According to rev-vdW-DF2, SnGe3Se4 [Pm] has a volume of 25 A^3/atom. According to DFT-LDA, GeTi3O8 [P312, No. 149] (-4.5% axial strain along [0001] at fixed cross-section) (remark: doubtful) has a directionally averaged hole effective mass (harmonic mean) of 2.411 m_e. According to MACE-MPA-0 (machine-learned potential), Hf3ZrC3N [Pmmm, No. 47] has a formation energy of -1.2 eV per atom. According to PET-MAD-S 1.6 (machine-learned potential), Ta2NbWS8 [P-1, No. 2] (remark: without LO-TO splitting) has a highest phonon wavenumber at q = 0 (without LO–TO splitting) of 445 cm^-1. According to rev-vdW-DF2, MnHfO2Br2 [Cmm2, No. 35] has a volume of 20 A^3/atom. At the EDIP (force field) level, silicon carbide (SiC) [P3m1, No. 156] (under biaxial strain of +1.5% in the (0001) plane, other dimensions fixed) shows a total energy per atom referenced to zero strain of 8.163 meV/atom and a mean biaxial stress (tension positive) of 8.251 GPa. At the GGA-PBE level, GaScN2 [P-4m2] shows a D_calc of 4.476 g/cm³, an average nearest-neighbor distance of 2.029 angstrom, a lattice parameter along the a axis of 3.348 angstrom, a lattice parameter c of 4.722 angstrom and an average of the 4 shortest interatomic distances from the Sc site of 2.090 angstrom. According to r²SCAN, HfZr3O8 [I4/mmm] has an effective mass of electrons of 0.90 m_e. According to CHGNet 0.3.0 (machine-learned potential), a two-dimensional crystal of SnSSe (remark: without LO-TO splitting) has a highest phonon wavenumber at q = 0 (without LO–TO splitting) of 238 cm^-1. According to DFT-LDA, dicobalt phosphide (Co2P) [Fm-3m, No. 225] (at the lattice parameters of Ir2P) has an elastic stiffness coefficient c44 of 43.19 GPa, a largest local spin magnetic moment μ_spin of 0.000 Bohr magnetons, a Poisson's ratio (Voigt–Reuss–Hill average) of 0.155, an aggregate compressional wave velocity VP of 4.873 km/s, a polycrystalline transverse sound velocity of 3.114 km/s and a ΘD (elastic) of 423.5 K. According to EAM (force field), TiMo [Pm-3m] has a volume of 16 A^3/atom. According to GGA-PBEsol, Y2PCl3 [P4/mmm, No. 123] (+1% [110] uniaxial strain) has a volume of 26 A^3/atom. According to MACE-MPA-0 (machine-learned potential), B2 CoFe [Pm-3m, No. 221] has an energy per atom referenced to the Amm2 structure of -58.08 meV/atom. At the PW91 level, SrCaZr2O6 [P4/mmm, No. 123] (remark: doubtful) shows a directionally averaged hole effective mass (harmonic mean) of 1.225 m_e. According to TPSS, LiTaN2 [R-3m] has a directionally averaged hole effective mass (harmonic mean) of 0.354 m_e. According to HSE, HfTi2WO8 [Imm2] (remark: doubtful: the run may have ended in a false, metastable or unconverged electronic or spin state) has a largest local spin magnetic moment μ_spin of 0.715 Bohr magnetons. As measured, unstrained BaTiO3 (Pm-3m) has a band gap of 3.41 eV (thermal gap from high-temperature equilibrium conductivity (above 600 C), conductivity minimum vs PO2). At the HSE level, cubic BaTiO3 [Pm-3m] (+2% uniaxial strain along [001], other dimensions held) shows a calculated min. direct gap of 3.239 eV. According to DFT-LDA, FeCl3 [P63/mcm] has a calculated band-gap energy of 0.0 eV. At the GGA-PBEsol level, Ga3NPAs [P3m1] shows a formation energy of -0.2 eV per atom. According to GGA-PBE, LaGdO2S [P3m1, No. 156] (-3% [11-20] uniaxial strain) has a lattice parameter along the a axis of 3.974 angstrom, a lattice parameter c of 6.874 angstrom, a D_calc of 6.498 g/cm³, an average nearest-neighbor distance of 2.455 angstrom, a shortest La–X distance (X in the first shell) of 2.367 angstrom and a longest La–neighbour distance in the first coordination sphere of 2.447 angstrom. At the GGA-PBEsol level, In2Ga3AsN4 [P1, No. 1] (+0.8% [001] uniaxial strain) shows a lattice parameter along the a axis of 4.956 angstrom, a unit-cell parameter b of 5.922 angstrom, a lattice parameter c of 6.030 angstrom, a D_calc of 6.397 g/cm³, an average nearest-neighbor distance of 2.051 angstrom and a shortest As–X distance (X in the first shell) of 2.373 angstrom. At the PW91 level, PdNi [R-3m, No. 166] shows a density of states within about 0.2 eV of the Fermi energy of 1.554 states/eV per atom, an average electron speed at the Fermi level of 2.917 10⁵ m/s, a spin polarization around the Fermi energy of -78.88 % and a largest local spin magnetic moment μ_spin of 0.805 Bohr magnetons. At the rev-vdW-DF2 level, SbNiO3 [P4mm] shows a density of states within about 0.4 eV of the Fermi energy of 0.392 states/eV per atom. At the PET-OMAD-S (machine-learned potential) level, InGa5N6 [Cm, No. 8] shows a volume of 12 A^3/atom. According to GGA-PBE, Ni7Au [P4/mmm] (-3% biaxial strain in the (001) plane) has a lattice parameter along the a axis of 5.003 angstrom, a lattice parameter c of 3.689 angstrom, a D_calc of 10.93 g/cm³, an average nearest-neighbor distance of 2.452 angstrom, a shortest Ni–X distance (X in the first shell) of 2.402 angstrom and a longest Ni–neighbour distance in the first coordination sphere of 2.605 angstrom. When unstrained MnFe2Al (L2_1, Fm-3m) is measured, the saturation moment per atom is 0.395 μB. According to DFT-LDA, L21 MnFe2Al (at the lattice parameters of MnFe2Si) has a net spin moment of 0.5 μ_B/atom. At the GGA-PBE level, L12 Fe3Ga shows a lowest ω_opt(Γ) (< 0 if imaginary) of 183.9 cm^-1. According to MACE-MPA-0 (machine-learned potential), CrZn3As2Cl2 [Cmm2, No. 35] (+4.5% shear deformation between [010] and [001]) has a total energy per atom referenced to zero strain of 3.436 meV/atom and a shear stress of 1.151 GPa. According to rigid-ion Morse (force field), ordered Sn0.5Ge0.5O2 [Cmmm, No. 65] ((001) plane strained biaxially by +3%) (remark: without LO-TO splitting) has a highest phonon wavenumber at q = 0 (without LO–TO splitting) of 852 cm^-1. According to GGA-PBE, Cd2HgTe3 [C2221, No. 20] has a volume of 36 A^3/atom. At the DFT-LDA level, a two-dimensional crystal of molybdenum disulphide (MoS2) (at the lattice parameters of MoSe2) shows a calculated min. direct gap of 1.380 eV. According to GGA-PBEsol, TiW [P4/mmm, No. 123] (remark: doubtful) has a net spin moment of 0.1 μ_B/atom.